Computed values

r2SCAN run on β-silicon nitride in #176, carbon in an interstitial position (C_i), charge -2, on the N site with 3 Si at 1.73 to 1.74 Å, atom: N with 1 C at 1.50 Å and 3 Si at 1.76 to 2.05 Å, part of the defect finished: net Bader charge on N in the ground state = -1.80 e
r2SCAN run on hexagonal AlN (aluminum nitride) in #186, decohesion at a (10-10) layer of interstitial nitrogen atoms, wurtzite structure, 1.62 N per nm² or 1 per 4 primitive cells of the plane, neutral cell, cut between atomic planes 1.79 Å apart, with Al and N outermost on both sides, with N in the crystal before cleaving finished: N Bader charge = -1.42 e, minimum N-N distance = 1.376 Å, N magnetic moment = 0.18 Bohr magnetons, elongation along the sheet normal = 0.13 Å
r2SCAN run on α-quartz silica, complex formed by a nitrogen-on-oxygen substitution and a carbon-on-oxygen substitution (NO–CO), charge +1, atom: N with 1 C at 1.33 Å and 2 Si at 1.84 to 1.89 Å, part of the defect finished: net Bader charge on N in the ground state = -1.73 e